Simulation summary

Within HSE06, a boron–beryllium defect pair (B_Ga–Be_Ga) in gallium arsenide (remark: shallow levels aren't counted) is found to have an only thermodynamically stable charge state of -1 e. A gallium–hydrogen defect pair (Ga_Sn–H_i) in alpha-tin monoxide in P4/nmm was studied in HSE06 (remark: shallow levels aren't counted), where its only thermodynamically stable charge state equals 0 e. P on S's site next to Re on Mo's site in 2H-MoS2 in P63/mmc was studied in HSE06 (remark: shallow levels aren't counted), where its only thermodynamically stable charge state equals 0 e. Yttrium replacing gallium in gallium nitride was studied in HSE06 (remark: shallow levels aren't counted), where its only thermodynamically stable charge state equals 0 e. Within HSE06, a germanium–zirconium defect pair (Ge_Ga–Zr_Ga) in β-gallium oxide in C2/m (remark: shallow levels aren't counted) is found to have an only thermodynamically stable charge state of 2 e. A phosphorus–rhenium defect pair (P_Se–Re_W) in 2H-tungsten diselenide was studied in HSE06 (remark: shallow levels aren't counted), where its only thermodynamically stable charge state equals 0 e.